DFT results

crystal & symmetry & system & functional & remark & magnetic moment [μB per atom] \\
\hline
Mn2AgAuCu2Al2 & P-4m2 & - & LDA & - & 0.88 \\
AmCl$_3$ & P6$_3$/m, #176 & (0001) face, film 6.2 angstroms in thickness & PBEsol+U & - & 1.50 \\
Ni2Cu & C2/c & (001) surface, 10.1 Å film & r2SCAN+rVV10 & - & 0.43 \\
V$_3$Se$_4$ & C2/m, #12 & (110) face, film 6.4 angstroms in thickness & r2SCAN & not the ground state & 1.00 \\
LaCo2As2 & I4/mmm & (101) surface, 7.5 Å film & WC & - & 0.00 \\
BaCuCrTe$_3$ & P2$_1$/m, #11 & - & r2SCAN+rVV10 & - & 0.50 \\
Pd2Ni & - & (001) film, about 12 Å thick ({110} on the underlying cubic axes), with Pt for the outermost Pd & mBEEF & - & 0.60 \\
K2NiF4-type Sr$_2$CrO$_4$ & - & - & LDA & - & 0.27 \\
ZrCoC & P-62m, #189 & (10-10) face, film 10.3 angstroms in thickness & HSE06 & doubtful: the cells may be in different spin or electronic states, so their differences needn't come from the stated change & 0.33 \\
CrAl$_4$ & I4/m, #87 & (100) face, film 9.7 angstroms in thickness & HSE06 & - & 0.43 \\
FePd$_2$Pt$_2$ & Cm, #8 & - & LDA & - & 0.81 \\
CoPtNiAl & R3m, #160 & (11-20) face, film 4.0 angstroms in thickness & PBEsol & - & 0.54 \\